G₀W₀@r2SCAN + r2SCAN relaxation energies gives a P_i center in cubic dysprosium sesquioxide (remark: a lower state may be missing; the host's gap may be too narrow; a doubtful quasiparticle; not converged with the cell's size; not checked against measurements; 4f levels left out) a transition level above valence band (+1/-1) of 3.92 eV. harmonic transition-state theory on RPBE//rev-vdW-DF2 gives the reaction SiBr4* → SiBr3* + Br* on Si-terminated ZrSi2(021) (axes c < a < b) (remark: the reactant is unbound in this method, so this means little) a log10 of the forward rate constant in s⁻¹ (200 °C) of 9.9, a log10 of the forward rate constant in s⁻¹ (300 °C) of 10.5 and a log10 of the forward rate constant in s⁻¹ (400 °C) of 10.8. optB88-vdW//rev-vdW-DF2 predicts that F overlayer of adatoms on Al-terminated Al3Ta(110) (1.4 nm² cell) (remark: not checked against measurements) has a mean formation energy per adsorbate (0.7 per nm², against F2(g)) of -4.47 eV, a mean formation energy per adsorbate (4.3 per nm², against F2(g)) of -4.50 eV, a mean formation energy per adsorbate (6.5 per nm², against F2(g)) of -4.48 eV and a mean formation energy per adsorbate (8.6 per nm², against F2(g)) of -4.47 eV. harmonic transition-state theory on RPBE//rev-vdW-DF2 predicts that the Rh(111) surface reaction step RhCl3(s) + BH2(s) → RhCl2(s) + BH2Cl(s), with (s) denoting an adsorbed surface species has a log10 of the forward rate constant in s⁻¹ (200 °C, per site at unit coverages) of 6.0, a log10 of the forward rate constant in s⁻¹ (300 °C, per site at unit coverages) of 7.1, a log10 of the forward rate constant in s⁻¹ (400 °C, per site at unit coverages) of 7.8 and a log10 of the backward rate constant in s⁻¹ (300 °C, per site at unit coverages) of 7.6. PBE0-D3(BJ)//ωB97X-D3(BJ) predicts that the gas-phase oxidative addition of CH3CH2I to Ru(CO)3 to form Ru(C2H5)I(CO)3 (remark: the same calculation in ωB97M-V missed its lab check on transition metals' reaction enthalpies) has a reaction enthalpy at 298 K of -214.5 kJ/mol. transition-state theory on optB88-vdW//r2SCAN+rVV10 predicts that the reaction Mo(NtBu)2(NMe2)2 → C12H29MoN4* + H* (by C-H scission; Mo(NtBu)2(NMe2)2 = bis(tert-butylimido)bis(dimethylamido)molybdenum) on bare Cu(111) (1.48 nm² cell, gas at 10 Pa) (remark: r2SCAN+rVV10 missed its lab check on sticking probabilities; assumes that the H is carried off; with estimated vibrations) has a log10 of the net rate per site in s⁻¹, ignoring competing reactions (150 °C) of -0.6, a log10 of the net rate per site in s⁻¹, ignoring competing reactions (250 °C) of -1.4, a log10 of the net rate per site in s⁻¹, ignoring competing reactions (350 °C) of -2.0 and a log10 of the net rate per site in s⁻¹, ignoring competing reactions (450 °C) of -2.4. r²SCAN gives a Zn atom (neighbours O at 1.97, 2.02 and 2.06 Å; H at 1.62 Å; nearest metal Zn at 2.69 Å; 1.62 Å from the defect) at interstitial H (charge -1; as H on metal; nearest metals Zn at 1.6 Å, Zn at 1.7 Å, Zn at 3.2 Å, Zn at 3.2 Å and Zn at 3.2 Å) in Ga-Zn-O in the amorphous phase (Ga:Zn at. ratio 1:5) (remark: such values missed their lab check; a learned potential made the glass; usually not the lowest form at this charge) a quadrupole coupling C_Q of ⁶⁷Zn of -19.3 MHz and a field-gradient asymmetry η of 0.55. PBEsol predicts that H migration by the interstitial mechanism in ZnTe (space group F-43m) (path: the lowest for long-range travel, charge -1) (remark: not checked against measurements) has a migration barrier of 0.85 eV. rev-vdW-DF2 predicts that CH2C(CH)CH2 adsorbed on the Si-terminated (112) surface of tetragonal WSi2 has a net Bader charge on the adsorbate of -1.75 e, a work function change on adsorption (one adsorbate per 1.24 nm²) of -0.35 eV and a highest harmonic wavenumber of the adsorbate of 3068 cm-1. HSE06 gives the F_O-H_i complex in alpha-quartz silicon(IV) oxide (in its lowest form at each charge) (remark: the pair may not be bound; not checked against measurements) a lowest principal value of the elastic dipole (positive if it expands the crystal) (charge -2, Fermi level at the valence band top) of -0.1 eV, a middle principal value of the elastic dipole (positive if it expands the crystal) (charge -2, Fermi level at the valence band top) of 4.3 eV and a highest principal value of the elastic dipole (positive if it expands the crystal) (charge -2, Fermi level at the valence band top) of 5.1 eV. ωB97M-V//PBE0-D3(BJ) gives the gas-phase reaction SiCl3CH2CHCH2 → CH2CHCH2 + SiCl3 (remark: not checked against measurements) a reaction enthalpy at 298 K of 328.2 kJ/mol. r²SCAN predicts that a Si vacancy near the pseudomorphic Si0.5Ge0.5/Si(001) interface (0.7 Å into the Si from interface 1, at a site bonded to 1 Ge + 3 Si, Fermi level at the VBM of Si0.5Ge0.5, against Si) (remark: one site in one model; the defect moves or rebonds away from this site; not checked against measurements) has a formation energy (charge -1) of 3.20 eV and a formation energy (charge -2) of 3.52 eV.